Calculated properties

Task: estimate the PBEsol on rescaled r2SCAN geometries result for a free-standing 0.67 nm thick (110) film of Mo (Im-3m) (3 atomic layers, with 7.1 Cl atoms/nm² adsorbed in an ordered layer on the top face).
Answer: density of states at the Fermi level (per atom of the conductor) 1.03 states/(eV atom)

Q: What does harmonic transition-state theory on RPBE//rev-vdW-DF2 give for the reaction Al(CH3CH(CH2)CH3)(Cp)* → Al(CH3CH(CH2)CH3)* + (Cp)* on Al-terminated θ-CuAl2(001) (remark: a bond is so stretched that an adsorbate may be little more than its pieces; the path may not begin at the reactant's pose; no saddle was found on the path)?
A: The log10 of the forward rate constant in s⁻¹ (200 °C) is 13.0, the log10 of the forward rate constant in s⁻¹ (300 °C) is 13.1 and the log10 of the forward rate constant in s⁻¹ (400 °C) is 13.1.

Q: What does r2SCAN meta-GGA give for an O atom (of a hydroxyl; neighbours Zn at 1.96 Å (which has 4 O), Zn at 2.06 Å (4 O), In at 2.27 Å (6 O); H at 1.007 Å; 1.01 Å from the defect) at interstitial H (charge -1; as a hydroxyl; nearest metals In at 2.3 Å, Zn at 2.4 Å, Zn at 2.6 Å, In at 2.7 Å and Zn at 2.7 Å) in non-crystalline In-Zn oxide of metal composition In:Zn = 1:3 (remark: such values missed their lab check; a learned potential made the glass; it may ionize in a larger cell; metals trap two of the electrons, and in HSE06 such forms are almost never as stable as charge +1)?
A: The quadrupole coupling C_Q of ¹⁷O is -3.64 MHz and the field-gradient asymmetry η is 0.36.

Task: estimate the HSE06 on r2SCAN geometries result for a Ga atom (neighbours O at 1.86, 1.89, 1.98 and 2.03 Å; H at 1.69 Å; nearest metal Ga at 2.96 Å; 1.69 Å from the defect) at an O vacancy holding one H (charge +1; as H on metal; the missing O was bonded to 1 In and 3 Ga; nearest metals Ga at 2.0 Å, In at 2.3 Å, Ga at 2.4 Å, Ga at 2.9 Å and In at 3.6 Å) in non-crystalline In-Ga oxide of metal composition In:Ga = 1:5 (remark: such values missed their lab check; a learned potential made the glass).
Answer: quadrupole coupling C_Q of ⁷¹Ga -10.1 MHz and field-gradient asymmetry η 0.47

Task: estimate the r2SCAN meta-GGA result for tantalum at an interstitial site in B20 ruthenium monosilicide (remark: the guest may have taken a host atom's site; may be far off, from a poor partition).
Answer: Bader charge of the Ta atom (defect charge +3) 1.42 e, Bader charge of the Ta atom (defect charge +1) 1.36 e and Bader charge of the Ta atom (defect charge 0) 1.33 e

Q: What does HSE06-D3(BJ)//r2SCAN+rVV10 give for the reaction MoCl5 → MoCl4* + Cl* on wurtzite CoO(0001) with 5.7 bridging OH per nm² (a model of cobalt's native oxide) (1.40 nm² cell) (remark: r2SCAN+rVV10 missed its lab check on barriers; a higher saddle may lie on the way; a lower path may exist; includes a rearrangement of the surface; other bonds change too)?
A: The activation barrier (from the adsorbed state) is 0.44 eV.

Q: What does r2SCAN-D4/SMD//B3LYP-D4 with 12 explicit outer waters give for the loss of H⁺ from the neutral complex [ZrCl2(OH)2(H2O)2] to give [ZrCl2(OH)3(H2O)]⁻ in water (remark: the same calculation in ωB97M-V/SMD missed its lab check; the method's mean absolute error on like measurements is 2.6 log units)?
A: The pKa at 25 °C is 1.2.

Task: estimate the r2SCAN meta-GGA result for Cl migration by the interstitial mechanism in zinc-blende InP (F-43m) (path: the lowest for long-range travel, charge +1) (remark: this method missed its lab check).
Answer: migration volume (positive if pressure raises the barrier) 3.2 Å³, slope of the migration barrier with tensile biaxial strain in the (001) plane (minimum over orientations) -34 meV/%, slope of the migration barrier with tensile biaxial strain in the (001) plane (maximum over orientations) 30 meV/%, slope of the migration barrier with tensile strain under uniaxial stress along [110] (minimum over orientations) -17 meV/% and slope of the migration barrier with tensile strain under uniaxial stress along [110] (maximum over orientations) 38 meV/%

Q: What does BEEF-vdW on rev-vdW-DF2 geometries give for an ordered monolayer of the carboxylic acid C5H10O2 (R-COOH → RCOO* + H*, R = butyl, H* on a surface anion) on pristine m-HfO2(-111) (remark: this kind of calculation missed its lab check)?
A: The packing density with the lowest energy per molecule (out of 2.29 and 4.58) is 2.29 molecules/nm².

Q: What does transition-state theory on ωB97M-V//r2SCAN+rVV10 give for the reaction O-H* + MoO2Cl2 → O-MoO2Cl* + HCl at a full inhibitor layer of ethanol (bound by EtOH + OH* → C2H5O* + H2O; 3.4 per nm²) on a-SiO2 with an OH site density of 4.1 sites/nm² (1.45 nm² supercell, gas pressure 10 Pa) (remark: not checked against measurements; one patch of a glass that a learned potential made; the slab has a lower form; with estimated vibrations)?
A: The log10 of the rate constant of the reaction from the adsorbed state in s⁻¹ (400 °C) is 3.0.

Q: What does r2SCAN + T-matrix and Boltzmann transport give for a substitutional gallium impurity at the carbon site in 4H-carborundum (P63mc, no. 186) (4H phase, h site of the C sublattice, +2 charge state, spin moment 3 μB, excluding scattering by free carriers, isotropic average) (remark: this method missed its lab check on dopants that give free carriers; the defect's scattering is probably a little low; leaves out scattering by the defect's spin or reorientation)?
A: The threshold defect concentration (lowering the lattice thermal conductivity at 300 K by 10%) is 1.6e+18 cm⁻³ and the threshold defect concentration (lowering the lattice thermal conductivity at 300 K by 50%) is 4.9e+19 cm⁻³.

Q: What does r2SCAN+rVV10 give for MoOCl4 adsorbed on a full inhibitor layer of bis(dimethylamino)dimethylsilane (bound by SiMe2(NMe2)2 → SiC4H12N* + C2H6N*; 1.1 per nm²), less one molecule per cell, on bare TiN(100) slab (simulation cell cross-section 1.78 nm²) (remark: its electronic state is in doubt)?
A: The shortest distance from the molecule's Cl to the surface's Ti is 2.43 Å, the shortest distance from the molecule's O to the surface's Ti is 1.77 Å, the height of the precursor's Mo above the undisturbed layer's top heavy atom is -0.7 Å and the net Bader charge of the adsorbed molecule is -1.89 e.

Task: estimate the LAK on r2SCAN geometries result for an O atom (bonded to 2 In and 2 Ga; 3.30 Å from the defect) at interstitial H (charge +1; as a hydroxyl; nearest metals Ga at 2.4 Å, In at 2.6 Å, Ga at 2.9 Å, In at 3.0 Å and In at 3.2 Å) in non-crystalline In-Ga oxide of metal composition In:Ga = 1:1 (remark: such values missed their lab check; a learned potential made the glass).
Answer: quadrupole coupling C_Q of ¹⁷O 2.65 MHz

Task: estimate the r2SCAN meta-GGA result for an In atom (bonded to 6 O; 3.93 Å from the defect) at an O vacancy holding two H (charge 0; as two H on metals; the missing O was bonded to 2 In and 2 Ga; nearest metals Ga at 1.8 Å, In at 2.1 Å, Ga at 2.4 Å, In at 2.5 Å and In at 3.6 Å) in amorphous InGaZnO4 generated with a cooling rate of 270 K/ps (remark: not checked against measurements; a learned potential made the glass; with the core hole its sign may differ).
Answer: initial-state In 1s binding-energy shift (relative to its element's mean in the defect-free film) -0.17 eV and initial-state In 1s binding-energy shift (relative to the same atom without the defect) 0.02 eV

Task: estimate the rev-vdW-DF2 result for SiHCl2 adsorbed on the W (110) facet (remark: some starts fell apart, so it may be short-lived).
Answer: shortest bond from adsorbate Si to surface W 2.46 Å, shortest bond from adsorbate H to surface W 1.85 Å, shortest bond from adsorbate Cl to surface W 2.57 Å, longest Cl-Si bond length within the adsorbate 2.25 Å and Si-H bond length within the adsorbate 1.69 Å

Q: What does scalar-relativistic ωB97M-V give for the isolated neutral Cu–Zr diatomic system (lowest electronic state found, unrestricted calculation) (remark: unlike r2SCAN's)?
A: The net number of unpaired spins (0.6 Å apart) is 3.

Q: What does r2SCAN+rVV10 give for layered hexagonal (held flat) AlN with B on 8.33% of the cation sites (stress-free, one quasi-random Al44B4N48 cell) (remark: not checked against measurements)?
A: The lattice constant a is 3.203 Å and the lattice constant c is 4.285 Å.

Task: estimate the r2SCAN+rVV10 with HSE06 band edges result for a substitutional hydrogen impurity at the oxygen site in α-stannous oxide (chemical potentials referenced to the elemental phases) (remark: an unsure finite-size correction; not checked against measurements).
Answer: formation energy with Fermi level in mid gap 3.96 eV and most stable charge with Fermi level in mid gap 1 e

Task: estimate the harmonic transition-state theory on rev-vdW-DF2 result for the reaction Hf(N(CH3)2)2(NH)* → Hf(HN(CH3)2)(N(CH3)2)N* on Hf/N-terminated HfN(100) (remark: this method missed its lab check on barriers; the program warned about an electronic state).
Answer: log10 of the forward rate constant in s⁻¹ (200 °C) -5.2, log10 of the forward rate constant in s⁻¹ (300 °C) -1.8, log10 of the forward rate constant in s⁻¹ (400 °C) 0.5 and log10 of the backward rate constant in s⁻¹ (300 °C) 8.4

Q: What does PBE0-D3(BJ)/SMD//B3LYP-D4 give for the breaking of the silicon-silicon bond in Si(OH)3-SiH2OH (a molecular model of silicon) by the HF2⁻ ion in water (3 additional explicit water molecules, 1 M etchant, associative mechanism) (remark: this method missed its lab check)?
A: The Gibbs energy of the product complex relative to the separated reactants (25 °C) is -115.5 kJ/mol.

Q: What does r2SCAN meta-GGA give for a Ga atom (with a share of the trapped electrons; neighbours O at 1.84, 1.93 and 1.99 Å; nearest metal Ga at 2.61 Å; 1.45 Å from the defect) at an O vacancy (charge 0; the missing O was bonded to 3 Ga; nearest metals Ga at 1.4 Å, Ga at 1.6 Å, Ga at 2.3 Å, Ga at 3.4 Å and Zn at 3.4 Å) in non-crystalline Ga-Zn oxide of metal composition Ga:Zn = 2:1 (remark: a learned potential made the glass)?
A: The gain of s electrons in the atom's sphere (relative to the same atom without the defect) is 0.10.

Q: What does rev-vdW-DF2 give for the reaction Mo(N(CH3)2)4* → Mo(N(CH3)2)3* + N(CH3)2* on Si-terminated tetragonal MoSi2(112) precovered with 6.1 Cl per nm² (cell cross-section 1.65 nm^2) (remark: this method missed its lab check on clean surfaces' barriers; the surface itself rearranges; the layer rearranges into a higher form than its reference, and a lower one may exist; the search may have missed a lower arrangement of the layer; may include a further rebuilding of the surface; the clean surface's value is doubtful; it binds differently on the clean surface)?
A: The energy of the transition state less that on the clean surface, both relative to the gas is 1.31 eV.

Q: What does RPBE//r2SCAN+rVV10 give for the reaction HCl(g) → Cl(surface) + 1/2 H2(g) on copper (110) surface, bare before adsorption, with 8.4 × 10¹⁴ Cl atoms/cm² adsorbed (0.72 nm^2 surface supercell) (remark: r2SCAN+rVV10 missed its lab check)?
A: The mean reaction energy (from zero up to this coverage) is -0.57 eV.

Task: estimate the r2SCAN+rVV10 result for an unsupported (011) nanosheet comprising 8 cationic layers of m-ZrO2 (P21/c) (3 O replaced by 2 F apiece on each surface per 38 Å² cell) (remark: not checked against measurements).
Answer: mean cation Bader charge in cation layer 1 (counted from the surface, mean of both faces) 2.75 e, mean cation Bader charge in cation layer 2 (counted from the surface, mean of both faces) 2.71 e, mean cation Bader charge in cation layer 3 (counted from the surface, mean of both faces) 2.68 e and mean cation Bader charge in cation layer 4 (counted from the surface, mean of both faces) 2.67 e